With r²SCAN+rVV10, we obtain for the etch step (*Si)2(*SiH)SiBr + HBr(g) → (*Si)2SiBr2 + *SiH2 (HBr breaking the Si-Si dimer bond) on Si(100)-(2×1):H with one H per dimer atom (supercell cross-section 1.18 nm²) (remark: not checked against measurements) a reaction energy (from the separated reactants to the product) of -0.58 eV. With rev-vdW-DF2, we obtain for the elementary step *BOC(CH3)(CHC(CH3)(O)) → *acac + *B over Mo(321) (acac: acetylacetonate) (remark: not checked against measurements) a reaction energy (each species adsorbed separately) of -0.17 eV.